First-principles data

DFT-PBE predicts that orthorhombic Co₃Ti₂GeSi₃ (Amm2, No. 38) has a volume of 13.2 Å³/atom.
MACE-MPA-0 (machine-learned potential) predicts that monoclinic AlGa₃In₂N₆ (Cm, No. 8) has a volume of 12.8 Å³/atom.
GFN1-xTB (tight binding) gives orthorhombic ordered Ge₀.₁₂₅Si₀.₈₇₅ (Pmm2, No. 25) a volume of 22.3 Å³/atom.
DFT-PBE predicts that cubic ordered InSb₀.₂₅As₀.₇₅ (P-43m, No. 215) has a volume of 31.0 Å³/atom.